Computed values

* cubic SrTiO3 [Pm-3m], Cu substituting for Ti, 1 in 7: PBEsol (remark: doubtful) substitution energy 9.84 eV
* A15 Nb3Sn [Pm-3n], Pd substituting for Sn, 1 in 8: SCAN+rVV10 (remark: doubtful: it includes the strain energy of another functional's geometry) substitution energy 0.59 eV
* InTlCu2S4 [No. 82], Sn on the Tl site, 1 out of 4: MACE-MPA-0 (machine-learned potential) substitution energy -0.22 eV
* CdCa2AsSb [No. 36], Al on the Cd site, 1 out of 6: PBEsol (remark: doubtful) substitution energy 0.39 eV
* Cd6S4SeTe [No. 1], Mn on the Cd site (next to 2 S, 1 Se and 1 Te), 1 out of 12: PET-OMat-S (machine-learned potential) substitution energy 0.32 eV
* RhBiF6 [No. 148], Hf on the Bi site, 1 out of 4: r²SCAN (remark: doubtful) substitution energy -6.05 eV
* Mg3ZrCu8 [P3m1], Zn substituting for Cu (site 1 of 4), 1 in 24: HSE06 substitution energy -0.22 eV
* Sn2AgAs3 [No. 9], Ge on the As site (site 1 of 3), 1 out of 18: LDA (remark: doubtful: it includes the strain energy of another functional's geometry) substitution energy 0.38 eV
* GaIn2BSb4 [No. 25], Cd on the In site, 1 out of 8: r²SCAN substitution energy 0.42 eV
* wurtz-stannite CdAg2SiS4, Zn on the Ag site, 1 out of 8: HSE06 substitution energy 0.85 eV
* Mo2WZrS8 [No. 156], Bi on the Zr site, 1 out of 4: PET-OMat-S (machine-learned potential) (remark: doubtful: it includes the strain energy of another functional's geometry) substitution energy 5.27 eV
* Sc7AlN8 [Pmmm], O substituting for N (site 1 of 4), 1 in 16: SOGGA substitution energy -3.02 eV